transition-state theory on PBEsol predicts that Mg/Ta(110), single adatom at a close-packed step (remark: the same calculation in r2SCAN+rVV10 missed its lab check on barriers) has a hopping rate per path for step descent at 25 °C of 5900 s⁻¹, a hopping rate per path for step descent at 100 °C of 320000 s⁻¹, a hopping rate per path for step descent at 250 °C of 3.1e+07 s⁻¹ and a hopping rate per path for step descent at 400 °C of 3.9e+08 s⁻¹.
transition-state theory on RPBE with r²SCAN+rVV10's prefactor predicts that a single Sn adatom at an A step (with a square microfacet) of Ir(111) (remark: the same calculation in r2SCAN+rVV10 missed its lab check on barriers; only a scale, as the barrier is under 3 kT) has a hopping rate per path for step descent at 250 °C of 1.1e+11 s⁻¹ and a hopping rate per path for step descent at 400 °C of 2e+11 s⁻¹.
transition-state theory on PBEsol with r²SCAN+rVV10's prefactor predicts that a single Al atom adsorbed at the B step edge (triangular microfacet) of Ag(111) (remark: the same calculation in r2SCAN+rVV10 missed its lab check on barriers; the adatom is metastable, as it's lower once it enters or rearranges the surface) has a hopping rate per path for step descent at 25 °C of 54000 s⁻¹, a hopping rate per path for step descent at 100 °C of 2e+06 s⁻¹, a hopping rate per path for step descent at 250 °C of 1.2e+08 s⁻¹ and a hopping rate per path for step descent at 400 °C of 1.2e+09 s⁻¹.
transition-state theory on RPBE with r²SCAN+rVV10's prefactor gives a single Al adatom at an A-type step on Al(111) with 50% In in the edge row, at every other site (remark: the same calculation in r2SCAN+rVV10 missed its lab check on barriers; the adatom is metastable, as it's lower once it enters or rearranges the surface; the added element's arrangement is assumed) a hopping rate per path for step descent at 25 °C of 6800 s⁻¹, a hopping rate per path for step descent at 100 °C of 410000 s⁻¹, a hopping rate per path for step descent at 250 °C of 4.3e+07 s⁻¹ and a hopping rate per path for step descent at 400 °C of 5.7e+08 s⁻¹.
transition-state theory on RPBE with PBEsol's prefactor predicts that a single Zr adatom at a B step (with a triangular microfacet) of Hf(0001) (remark: the same calculation in r2SCAN+rVV10 missed its lab check on barriers; the program warned about an electronic state) has a hopping rate per path for step descent at 25 °C of 1.3e-11 s⁻¹, a hopping rate per path for step descent at 100 °C of 5.2e-07 s⁻¹, a hopping rate per path for step descent at 250 °C of 0.092 s⁻¹ and a hopping rate per path for step descent at 400 °C of 75 s⁻¹.
transition-state theory on r²SCAN+rVV10 with PBEsol's prefactor gives Pd/Pd(111), single adatom at a B-type step (remark: this method missed its lab check on barriers; the slab's magnetism may be an artefact) a hopping rate per path for step descent at 25 °C of 16 s⁻¹, a hopping rate per path for step descent at 100 °C of 2800 s⁻¹, a hopping rate per path for step descent at 250 °C of 970000 s⁻¹ and a hopping rate per path for step descent at 400 °C of 2.5e+07 s⁻¹.
transition-state theory on r²SCAN+rVV10 with PBEsol's prefactor gives a single Mg adatom at an A step (with a square microfacet) of Ti(0001) (remark: this method missed its lab check on barriers) a hopping rate per path for step descent at 25 °C of 0.00051 s⁻¹, a hopping rate per path for step descent at 100 °C of 0.78 s⁻¹, a hopping rate per path for step descent at 250 °C of 3300 s⁻¹ and a hopping rate per path for step descent at 400 °C of 340000 s⁻¹.